Calculated properties

At the PBEsol level, V3MoSi2 in Cmmm (on the lattice of Ti3MoSi2) shows an electronic density of states near the Fermi level (within about 0.2 eV) of 1.006 states/eV per atom.

At the HSE06 level, InGa2AlN2As2 in Pm (at 6 GPa) shows an electronic density of states near the Fermi level (within about 0.2 eV) of 0.085 states/eV per atom.

According to PBEsol, Hf2MoIn in P4/mmm (at 4 GPa) has an electronic density of states near the Fermi level (within about 0.2 eV) of 0.551 states/eV per atom and a Fermi velocity averaged over the Fermi surface of 4.350 10⁵ m/s.

At the HSE06 level, BaZn2SiGe in Imm2 (on the lattice of BaZn2AlGe) shows an electronic density of states near the Fermi level (within about 0.2 eV) of 0.155 states/eV per atom.

According to HSE12, RuIr3 in Cmmm has an electronic density of states near the Fermi level (within about 0.2 eV) of 0.633 states/eV per atom and a Fermi velocity averaged over the Fermi surface of 8.510 10⁵ m/s.

According to BLYP, BaAgGa3 in I4mm (+1.6% biaxial strain in the (001) plane) has an electronic density of states near the Fermi level (within about 0.2 eV) of 0.510 states/eV per atom and an average in-plane stress (σxx + σyy)/2 (tensile > 0) of 0.744 GPa.

At the PBEsol level, NiMoO3 in R-3 (-2% biaxial strain in the (0001) plane) shows an electronic density of states near the Fermi level (within about 0.2 eV) of 0.334 states/eV per atom, a spin polarization P close to the Fermi level of 38.50 %, a largest on-site spin moment of 1.078 μB, an energy difference ΔE with respect to the unstrained lattice of 7.919 meV atom⁻¹ and an average in-plane stress (σxx + σyy)/2 (tensile > 0) of -6.677 GPa.

At the HSE06 level, ScAgCd2 in Fm-3m (on the lattice of ScAgZn2) shows an electronic density of states near the Fermi level (within about 0.2 eV) of 0.297 states/eV per atom and a Fermi velocity averaged over the Fermi surface of 7.235 10⁵ m/s.